Within DFT (r2SCAN), a dilute Mo impurity in Ta4CN (space group #12) is found to have a heat of solution of Mo on Ta's site of 0.60 eV, a heat of solution of Mo on Ta's site at saturation of 0.66 eV and a change of volume by one atom of Mo on Ta's site of -1.7 Å³. A dilute Mo impurity in WTa3 (space group #71) was studied in DFT (r2SCAN), where its heat of solution of Mo on Ta's site equals -0.27 eV, its heat of solution of Mo on Ta's site at saturation equals 0.17 eV, its change of volume by one atom of Mo on Ta's site equals -2.8 Å³ and its binding energy of Mo on Ta's site with a vacancy equals -0.18 eV.